Calculated properties

HSE06 on r2SCAN geometries run on amorphous InGaZnO_x (In/Ga/Zn molar ratio 1/3/2), In atom (bonded to 6 O at 2.08 to 2.25 Å), defect-free, quenched sample 7 (remark: such values missed their lab check, which had only other elements; a learned potential made the glass) finished: ¹¹⁵In quadrupolar coupling constant C_Q = 199 MHz
HSE06 on r2SCAN geometries run on amorphous InGaZnO_x (In/Ga/Zn molar ratio 2/2/1), H atom (neighbours Zn at 2.03 Å (which has 4 O), Zn at 2.06 Å (4 O); nearest O at 2.22 and 2.51 Å) with the most spin in its sphere at interstitial H (charge 0; as H on metal; nearest metals Zn at 2.0 Å, Zn at 2.1 Å, Ga at 2.8 Å, Zn at 2.9 Å and Ga at 3.0 Å) (remark: a learned potential made the glass; this form is never the stable one in HSE06) finished: ¹H a_iso = 1197 MHz, smallest-magnitude principal value of the ¹H hyperfine tensor = 1194 MHz, intermediate-magnitude principal value of the ¹H hyperfine tensor = 1197 MHz, principal value of A(¹H) with the largest magnitude = 1199 MHz
rev-vdW-DF2 with HSE06 band edges run on WO3 in P2_1/c, As_i center, with the pure elements as reservoirs (remark: a lower state may be missing; not checked against measurements) finished: energy of defect formation with the Fermi level at the gap centre = -2.88 eV, most stable charge state with the Fermi level at midgap = 3 e
DLPNO-CCSD(T)/CBS//B3LYP-D4 plus ωB97M-V/SMD solvation run on process HF + SiH(NH2)2(NHSiH3) → SiH3(NH2) + SiHF(NH2)2 in the aqueous phase, undissociated molecules at 1 mol/L in pure water, no explicit solvent (remark: checked against only a few measurements; the continuum hydrates HF too weakly) finished: change in Gibbs energy on reaction at 25 °C = -81.4 kJ mol⁻¹
transition-state theory on rev-vdW-DF2//r2SCAN+rVV10 run on bare Ru(0001), reaction AlMe2(OiPr) → AlMe(OiPr)* + Me* (AlMe2(OiPr) = isopropoxodimethylaluminium) at a full inhibitor layer of butanethiol (bound by BuSH → C4H9S* + ½ H2; 5.7 per nm²), less one molecule per cell,, 1.57 nm² cell, gas at 10 Pa (remark: not checked against measurements; from a constrained structure, not a true saddle; the product can fall back, so it assumes a further step that takes 1 s; the top may be a constrained point on the way into the layer; with estimated vibrations) finished: log10 of the site-normalised net rate (s⁻¹) at 150 °C, parallel reactions not considered = -2.6, log10 of the site-normalised net rate (s⁻¹) at 250 °C, parallel reactions not considered = -5.1, log10 of the site-normalised net rate (s⁻¹) at 350 °C, parallel reactions not considered = -6.7
RPBE//r2SCAN+rVV10 run on fluorinated α-Al2O3(0001), with 15.3 F per nm², reaction Al* + F* + Al(CH3)3(g) → Al(CH3)* + AlF(CH3)2(g) at a top Al atom (originally bonded to 3 O and 3 F), 1.37 nm² cell (remark: not checked against measurements) finished: ΔE_uptake of the ligand = 0.97 eV
r2SCAN+rVV10 run on polar o-HfO2 with 12.5% of the cations replaced by Er and 3.12% of the O sites left vacant as compensation, stress-free, one quasi-random Hf28Er4O62 cell finished: average transverse effective charge Z*T of Er = 3.90 e, average transverse effective charge Z*T of Hf = 5.13 e, average transverse effective charge Z*T of O = -2.57 e
r²SCAN run on ZnO (wurtzite), Mg content 16.7% of cation sites, (0001) film at -1% biaxial strain, one quasi-random Zn40Mg8O48 cell, uniform polarization reversal through the layered hexagonal structure finished: Psp (half the switching charge along c) = 88.0 μC cm⁻²